Computed values

## InGaZnO4 (amorphous, low density, 5.53 g/cm³), O atom (bonded to 1 In, 1 Ga and 1 Zn; 3.68 Å from the defect) at an O vacancy (charge 0; the missing O was bonded to 1 In, 1 Ga and 1 Zn; nearest metals Zn at 1.4 Å, Ga at 1.7 Å, In at 1.9 Å, Zn at 2.8 Å and Zn at 3.4 Å)
r²SCAN results
remark: such values missed their lab check; a learned potential made the glass
C_Q(¹⁷O): 4.10 MHz
EFG asymmetry parameter η: 0.75